Simulation summary

Calculations on solid Sn(iPr-amd)2 (molecular solid, SG Pbca, 8 f.u./cell) with rev-vdW-DF2 (remark: this method missed its lab check on differences between like compounds; melting and decomposition are ignored; this method overstates metal-organics' vapor pressures, on average over tenfold; this functional's sublimation energies depend on the pseudopotentials) yield a log10 vapour pressure (Pa) at 25 °C of -4.5, a log10 vapour pressure (Pa) at 100 °C of -0.1, a log10 vapour pressure (Pa) at 150 °C of 1.9, a log10 vapour pressure (Pa) at 200 °C of 3.5 and an equilibrium sublimation temperature at p = 1 Torr of 429 K.

With B2GP-PLYP-D3(BJ)//ωB97X-D3(BJ), we obtain for the gas-phase dissociative electron attachment e⁻ + Si2H5(NiPr2) → SiH3SiH2N(CH(CH3)2)CHCH3⁻ (rearranged) + CH3 (parent molecule: (diisopropylamino)disilane) (remark: not checked against measurements) a thermochemical onset at 0 K of 2.18 eV.

With rev-vdW-DF2//r2SCAN+rVV10, we obtain for the reaction Cl(g) → Cl(surface) on Ag(111) + 6.9 Cl/nm² (adsorbed on the bare surface) (cell area 0.86 nm²) (remark: r2SCAN+rVV10 missed its lab check) an average ΔE of reaction over the coverage range from zero to the present coverage of -2.91 eV.

With r2SCAN+rVV10, we obtain for rutile TiO2 with 2 Ti replaced by Al and 1 oxygen vacancy in a supercell of 8 formula units ((110) epilayer, -2% biaxial strain, most stable atomic arrangement identified, sp. gr. Cm) (remark: not checked against measurements) an elastic strain energy relative to the stress-free state of 41.2 meV per formula unit and a mean in-plane stress (positive for tension) of -11.2 GPa.

With transition-state theory on optB88-vdW//r2SCAN+rVV10, we obtain for the reaction Ru(EtCp)2 → C14H17Ru* + H* (by C-H scission; Ru(EtCp)2 = bis(ethylcyclopentadienyl)ruthenium) at a full inhibitor layer of butylphosphonic acid (bound by BuPO3H2 → PC4H10O3* + ½ H2; 5.4 per nm²), less one molecule per cell, on bare Cu(111) (1.48 nm² cell, gas at 10 Pa) (remark: not checked against measurements; an unconfirmed saddle; the inhibitors move aside, over an unknown barrier; the reference layer relaxed to a lower form; with estimated vibrations) an Arrhenius activation energy of the reaction from the adsorbed state at 250 °C of 2.64 eV, a log10 of the forward rate constant from the adsorbed state (s⁻¹) at 250 °C of -11.5, a decadic logarithm of the reverse reaction rate constant, k in s⁻¹, at 250 °C of 10.2 and a log10 of the fraction of impinging molecules that react at 250 °C of -24.2.

Calculations on IrCl(ads) on I-precovered Ir(111) with an I areal density of 5.8 × 10^14 cm⁻² (A = 1.03 nm²) with rev-vdW-DF2 yield a shortest iridium-iridium bond from adsorbate to surface of 2.63 Å and an Ir–Cl bond length in the adsorbate of 2.38 Å.

With r2SCAN, we obtain for O_i in IGZO in P2/m, monoclinic (Ga and Zn ordered in rows, charge -2, atom: Ga with 5 O at 1.87 to 1.98 Å, 1.9 Å from the defect) a Ga Bader charge q (ground state) of 1.91 e and a shift in the QTAIM atomic charge of Ga from its value in the defect-free crystal of -0.02 e.

With HSE06-D3(BJ)//r2SCAN+rVV10, we obtain for tetrakis(dimethylamido)hafnium adsorbed on a full inhibitor layer of aniline (bound by aniline + OH* → C6H6N* + H2O; 4.5 per nm²), less one molecule per cell, on amorphous Al2O3 with 7.2 OH/nm² (supercell area of 1.11 nm²) (remark: not checked against measurements; one patch of a glass that a learned potential made; the slab has a lower form) a non-dissociative adsorption energy (negative if bound) of -0.84 eV.